DFT results

According to BEEF-vdW (Quantum ESPRESSO), oxygen adsorbed on Pt(111) strained by -3% has an adsorption energy ΔE_O at θ = 1/4 ML of -0.743 eV, an adsorption energy of oxygen on increasing the coverage from 1/4 to 1/2 ML of -0.0526 eV, a Φ(1/4 ML) − Φ(clean) of 0.19 eV and an out-of-plane O vibration frequency at 1/4 monolayer of 467 cm⁻¹.
According to a tunnelling model on r2SCAN (VASP, relaxed, spin orbit: False), In for Si in plane 2 (site 2, with 2 Ti and 4 Si as neighbours) at a contact of amorphous Ti0.50Si0.50 on Si, sample 9 has a log₁₀(ρc in Ω·cm²) of -8.73.
According to PET-MAD (a learned potential), a Ru (10-14) grain boundary with interstitial C at sites 1 and 2 and substitutional C at the tight site has a segregation energy normalized by the number of defects of -0.716 eV, an interfacial energy of the grain boundary of 0.307 J/m² and a volume expansion per unit boundary area of 0.620 Å.
At the PET-MAD (a learned potential) level, oxygen on a monolayer of Pt on Ir(111) at +4% strain shows an adsorption energy ΔE_O at θ = 1/4 ML of -2.02 eV, an adsorption energy of oxygen on increasing the coverage from 1/4 to 1/2 ML of -1.43 eV, a differential O chemisorption energy (1/2 → 1 ML) of -0.341 eV and an out-of-plane O vibration frequency at 1/4 monolayer of 420 cm⁻¹.
At the PET-MAD (a learned potential) level, a (11-22) GB in Ru with C and O interstitials at sites 1 and 2 respectively shows a segregation energy normalized by the number of defects of -0.613 eV, an interfacial energy of the grain boundary of -0.293 J/m² and a volume expansion per unit boundary area of 0.578 Å.
At the PET-MAD (a learned potential) level, the Ru (11-22) GB with interstitial S (site 1) and a host vacancy (tight site) shows a segregation energy normalized by the number of defects of -1.07 eV and a volume expansion per unit boundary area of 0.726 Å.
According to a tunnelling model on r2SCAN (VASP, relaxed), the P dopant occupying Si site 4 in plane 2 of an amorphous Ni0.50Si0.50 contact to Si (1 Ni and 4 Si nearest neighbors, sample 2) has a log₁₀(ρc in Ω·cm²) of -9.31.
At the HSE06 with spin–orbit coupling level, the arsenic dopant replacing germanium at site 3 of atomic plane 5 (coordinated by 3 Ge and 1 Si) at the interface between Si0.5Ge0.5 and amorphous Ti0.50(Si,Ge)0.50, sample 9 shows an impurity segregation energy from the bulk of -0.341 eV and an electron injection barrier shift of -0.918 eV.
According to HSE06 (CP2K, on relaxed structures), B hopping along Si⁰-Si²⁺-O at a Si(001)/SiO2 interface, model B (entry 20: Si-Si 2.36 Å, Si-O-Si 142°) has a hop reaction energy (EFS − EIS) of -0.484 eV and a migration barrier of 1.10 eV.
At the a tunnelling model on r2SCAN (VASP, unrelaxed) level, S for Ge in plane 1 (site 7, with 3 Ti, 2 Ge and 1 Si as neighbours) at a contact of amorphous Ti0.50(Si,Ge)0.50 on Si0.5Ge0.5, wide sample 3 shows a log₁₀(ρc in Ω·cm²) of -9.08.
According to a tunnelling model on r2SCAN (VASP, relaxed), the in-film Se-on-Si substitution with 6 Ti and 1 Si neighbours at the a-Ti0.50Si0.50-on-Si contact (site 3, wide sample 8) has a log₁₀(ρc in Ω·cm²) of -9.13.
At the PET-MAD (a learned potential) level, oxygen on W(110) at +0.8% strain shows an adsorption energy ΔE_O at θ = 1/4 ML of -4.84 eV, an adsorption energy of oxygen on increasing the coverage from 1/4 to 1/2 ML of -5.00 eV, a differential O chemisorption energy (1/2 → 1 ML) of -4.39 eV and an out-of-plane O vibration frequency at 1/4 monolayer of 495 cm⁻¹.